Formula & Space group & System & Method & Remark & Surface energy [J/m²] \\
\hline
Mg$_{2}$CdZnSe$_{4}$ (010) surface & Cm & 10.4 Å film & DFT (LDA) & doubtful: it includes the strain energy of another functional's geometry & 0.51 \\